{"formula": "substitutional F at the O site in a-InGaZnO with In:Ga:Zn = 4:2:3", "case": "mean value over the sites", "xc": "DD-PBE0", "remark": "a learned potential made the glass; not checked against measurements", "energy of the oxygen vacancy filling reaction with half a molecule of F2 (defect charge 0 unfilled and +1 filled, Fermi level at the conduction band minimum, negative if favoured) [eV]": -4.20}
{"formula": "a-InGaO (In:Ga = 1:1)", "case": "In atom (bonded to 6 O; 3.20 Å from the defect) at an O vacancy (charge +2; the missing O was bonded to 1 In and 2 Ga; nearest metals Ga at 1.8 Å, In at 2.3 Å, Ga at 2.7 Å, Ga at 2.8 Å and In at 3.2 Å)", "xc": "HSE06 on r2SCAN geometries", "remark": "such values missed their lab check, which had only other elements; a learned potential made the glass; includes a lasting rearrangement of the glass", "QCC C_Q for In-115 [MHz]": 165}
{"formula": "Ag adatom on free-standing 1H-WS2 monolayer with a W monovacancy", "xc": "HSE06+rVV10 on r2SCAN+rVV10 geometries", "remark": "the same calculation in r2SCAN+rVV10 missed its lab check", "binding energy at the global-minimum site with respect to the free atom, positive if bound [eV]": 3.54, "E_TS (through-sheet penetration, free atom = 0) [eV]": -3.53, "most favourable site energy, adatom on the perfect sheet taken as zero [eV]": -2.97, "saddle-point energy for permeation through the sheet, relative to an adatom on the pristine sheet [eV]": -2.96}
{"formula": "amorphous mixed oxide of indium, gallium and zinc in the atomic proportions 5:1:6", "case": "Ga atom (neighbours O at 1.78, 1.84, 1.84 and 1.90 Å; nearest metal Zn at 2.82 Å; 3.33 Å from the defect) at interstitial H (charge 0; as H on metal; nearest metals Zn at 1.7 Å, Zn at 1.7 Å, In at 3.0 Å, Ga at 3.3 Å and Zn at 3.7 Å)", "xc": "HSE06 on r2SCAN geometries", "remark": "a learned potential made the glass; the structure isn't a minimum in HSE06; this method's Ga and In couplings were 30 to 70% too small in two measured radicals; the isotropic part lacks core polarization; this form is never the stable one in HSE06", "isotropic average Tr(A)/3 of the ⁶⁹Ga hyperfine tensor [MHz]": -15.7, "⁶⁹Ga hyperfine tensor principal component with the smallest absolute value [MHz]": -15.2, "intermediate-magnitude principal value of the ⁶⁹Ga hyperfine tensor [MHz]": -15.4, "⁶⁹Ga hyperfine principal value (largest in magnitude) [MHz]": -16.3}